| crystal | symmetry | case | method | remark | result |
|---|---|---|---|---|---|
| Ca₂MnN₃Sr | P2₁/m, monoclinic | - | r2SCAN | - | net moment 0.29 μB per atom |
| Cs2AgPS4 | Fddd | - | HSE06 | - | calculated band gap 3.37 eV |
| NiTa₃Te₄ | C2/m, monoclinic | - | r2SCAN+rVV10 | - | volume 24.7 Å³ per atom |
| beta-BrHfN | - | - | HSE06 | - | calculated least direct gap 3.47 eV |
| CsCuMnF6 | C2/c | - | r2SCAN+U | - | spin polarisation of a current along its best direction 0.0 %; largest altermagnetic splitting 0.00 eV; mean altermagnetic splitting 0.000 eV |
| Au₂Er₇ | C2/c, monoclinic | - | r2SCAN | 4f moments left out; the magnetic order is undecided | largest atomic moment 0.28 μB; magnetisation 0.05 T; size of the spin polarisation at Fermi level 16 % |
| CaF₉NaY₂ | I4/mmm, tetragonal | - | r2SCAN0 | - | energy of formation -4.29 eV per atom |
| rhombohedral Fe₁₇Y₂ | - | transition: Curie | r2SCAN | - | energy of disordered spins above the order 298 meV per spin; share of their size that disordered spins keep 93 %; change of pressure as the spins disorder -1.5 GPa |